Computed values

monoclinic zirconium(IV) oxide, C–H complex (C$_{O}$–H$_{i}$), +1 charge state, on the oxygen site with 3 zirconium neighbors between 2.05 and 2.16 Å
functional: r2SCAN
remark: such values missed their lab check, which had only other elements
initial-state Zr 3d BE shift vs. pristine bulk (one atom at 2.3 Å from the defect center, lower-valued of 2 distinct environments there): -0.35 eV
initial-state chemical shift of the zirconium 3d binding energy, referenced to the perfect lattice, for the atom with the higher value of 2 distinct kinds lying 2.3 Å from the centre of the defect: -0.21 eV
Zr 3d binding energy shift relative to defect-free bulk in the initial-state approximation (single atom 2.8 Å from the defect centre): 0.28 eV
Zr 3d binding energy shift relative to defect-free bulk in the initial-state approximation (single atom 3.0 Å from the defect centre): 0.41 eV
Zr 3d binding energy shift relative to defect-free bulk in the initial-state approximation (single atom 3.2 Å from the defect centre): 0.27 eV
Zr 3d binding energy shift relative to defect-free bulk in the initial-state approximation (single atom 3.6 Å from the defect centre): 0.29 eV